Within HSE06, Au2 Zn3 (space group P-3m1) is found to have a formation energy from the elements of -0.22 eV/atom. As1 Cs3 O4 (space group P6_3) was studied in PBEsol, where its formation energy from the elements equals -1.70 eV/atom. When As1 Cs3 O4 (phase not stated) is measured, the formation enthalpy is -1668.5 kJ/mol (298.15 K). Hf1 Mo1 S3 Te1 (space group P3m1) was studied in rVV10, where its formation energy from the elements equals -0.99 eV/atom. Within TM, Ca4Ga6O13 (space group I-43m) is found to have a formation energy from the elements of -2.28 eV/atom. Within HSE06, Ca1 O8 W2 Zn1 (space group I-4) is found to have a formation energy from the elements of -2.22 eV/atom. ordered CuGa2AsSe0.5S1.5 (space group C2) was studied in r2SCAN, where its formation energy from the elements equals -0.58 eV/atom. Within HSE06, Y2Al (space group I4/mcm) (remark: doubtful: it includes the strain energy of another functional's geometry) is found to have a formation energy from the elements of -0.31 eV/atom. Within PBEsol+D3(BJ), Cs1 In1 Rb1 Te2 Tl1 (space group Pm) (remark: doubtful: it includes the strain energy of another functional's geometry) is found to have a formation energy from the elements of -0.53 eV/atom.